Calculated properties

| Compound | System | Theory | Average Bader charge of 3 Ge atoms 2.8 Å from the defect center [e] | Average Bader charge of 3 Ge atoms 3.3 Å from the defect center [e] | Average Bader charge of 5 Ge atoms 4.0 Å from the defect center [e] | Average Bader charge of 5 Ge atoms 4.2 Å from the defect center [e] | Average Bader charge of 3 Ge atoms 4.9 Å from the defect center [e] |
|---|---|---|---|---|---|---|---|
| germanium | complex of substitutional sulfur and substitutional boron (S_Ge–B_Ge), at the measured lattice, charge +1 | DFT (r2SCAN) | 0.11 | 0.25 | 0.01 | 0.00 | 0.00 |